{"compound": "Sc3Ir2", "space_group": "I4/mmm, no. 139", "method": "r2SCAN+rVV10", "net spin moment [μ_B/atom]": 0.00}
{"compound": "Al5As3S3", "space_group": "Pmm2, no. 25", "method": "DFT-r2SCAN", "net spin moment [μ_B/atom]": 0.00}
{"compound": "aluminium monosulfide", "space_group": "P6_3/mmc, no. 194", "method": "optB86b-vdW", "net spin moment [μ_B/atom]": 0.00}
{"compound": "LiSrWF8", "space_group": "I-4, no. 82", "method": "r2SCAN+U", "remark": "the magnetic order is undecided", "net spin moment [μ_B/atom]": 0.09}
{"compound": "pyrochlore Y2Hf2O7", "space_group": "Fd-3m", "method": "r2SCAN0", "net spin moment [μ_B/atom]": 0.00}
{"compound": "CaGa2P2", "space_group": "P6_3/mmc, no. 194", "method": "DFT-HSE06", "net spin moment [μ_B/atom]": 0.00}
{"compound": "Mg2Ni3O5", "space_group": "Immm", "method": "r2SCAN+U", "net spin moment [μ_B/atom]": 0.00}
{"compound": "Li3ErI6", "space_group": "C2, no. 5", "method": "r2SCAN+rVV10", "remark": "4f moments left out", "net spin moment [μ_B/atom]": 0.00}